DFT results

Vacancy-mediated manganese diffusion in MoP (space group P-6m2) (on P's site, paired with a vacancy of P, rich limits set by the pure elements or spontaneous vacancies, ignoring other compounds) was studied in optB86b-vdW on r2SCAN geometries (remark: the same calculation in r2SCAN missed its lab check; an upper bound; diffusion in real samples may be far faster), where its activation energy of diffusion with equilibrium vacancies (Mo-rich) equals 3.55 eV and its activation energy of diffusion with equilibrium vacancies (P-rich) equals 4.92 eV.

Within hybrid DFT (HSE06), a barium-for-zirconium substitution (Ba_Zr) in monoclinic ZrO₂ (space group P2₁/c) (net spin 1 μB at charge -1 and 0 μB at charge -2) (remark: one charge is never the lowest (negative U); the host also self-traps holes; such barriers missed their lab check, and real ones can be far lower) is found to have a Marcus capture barrier (hole capture at charge -2) of 0.00 eV.